DFT results

crystal	symmetry	experiment	functional	modulus of rigidity (G) [GPa]	Young's modulus (Y) [GPa]	Poisson's ratio	ρ [g/cm3]	bulk modulus (K) [GPa]	Ranganathan–Ostoja-Starzewski anisotropy index
C2H20CuLi2N6O22P6	P-1	-	r2SCAN+rVV10	11.5	31.0	0.35	2.16	28.8	3.8
CsNO3-II	-	density 3.68 g/cm³ (hexagonal), bulk modulus 19.2 GPa	r2SCAN meta-GGA	10.6	27.2	0.28	3.69	20.7	0.07
Sc2Cr2Ge2C	I4/mmm	-	r2SCAN meta-GGA	72.6	176	0.21	5.32	101	0.31
rhombohedral BiMgCo3O8	R-3m, #166	-	r2SCAN+U	88.1	216	0.22	6.13	129	0.20
rhombohedral Rh4CuAl3	R-3m, #166	-	r2SCAN meta-GGA	107	275	0.29	8.85	214	0.21
orthorhombic Zn2NBr	Pna21, #33	-	r2SCAN meta-GGA	24.3	62.8	0.29	5.17	48.6	0.77
trigonal Sr2ZnCoO2Se2	P3m1, #156	-	r2SCAN meta-GGA	31.1	80.2	0.29	4.99	62.3	0.06
tetragonal Pd7CuP2	I4/mmm, #139	-	r2SCAN meta-GGA	51.1	140	0.37	9.78	173	0.16
tetragonal ZnGa2GeN4	I-42m, #121	-	r2SCAN meta-GGA	108	273	0.26	6.10	192	1.0
tetragonal Zr4MnRh3	P4/mmm, #123	-	r2SCAN meta-GGA	41.6	114	0.37	8.45	140	0.35
orthorhombic La3CS2	Fddd, #70	-	r2SCAN meta-GGA	49.7	125	0.26	5.62	87.3	0.60
Hf2RhIr	Cmcm	-	r2SCAN meta-GGA	70.6	189	0.34	15.2	199	0.65
SrCaBi	P4/nmm	-	r2SCAN+rVV10	23.7	57.0	0.20	5.26	31.9	0.23
AsI3F6	P-1	-	r2SCAN+rVV10	6.3	16.5	0.30	4.27	12.2	3.3
orthorhombic SmPtGe	Pnma, #62	-	r2SCAN meta-GGA	56.9	148	0.30	11.5	121	0.26
Pd7Pt2	P-31m	-	r2SCAN meta-GGA	60.4	165	0.36	13.9	201	0.86
rhombohedral Ba2MgB6O12	R-3, #148	-	r2SCAN meta-GGA	34.9	89.3	0.28	3.84	62.2	3.8
hexagonal Y3Mg3Rh2Zn	P-62m, #189	-	r2SCAN meta-GGA	27.3	73.1	0.34	5.34	75.4	0.44
Rh2VGa	P4/mmm	-	r2SCAN meta-GGA	104	269	0.30	10	220	0.67
rhombohedral Y2Ir3Ga	R-3m, #166	-	r2SCAN meta-GGA	67.3	179	0.33	12.8	175	0.76
orthorhombic CuHgSeCl	Pbam, #55	CuHgSeCl (orthorhombic): density 6.71 g/cm³	r2SCAN meta-GGA	12.1	32.5	0.35	6.54	34.6	0.37
YSc2Au3	P4/mmm	-	r2SCAN meta-GGA	37.8	102	0.34	10.4	109	0.22
trigonal LaZn2Sb2	P-3m1, #164	-	r2SCAN+rVV10	22.9	61.0	0.33	6.55	61.1	1.7
monoclinic Ca3NiZn3	C2/m, #12	-	r2SCAN meta-GGA	15.5	41.5	0.33	3.89	41.1	1.3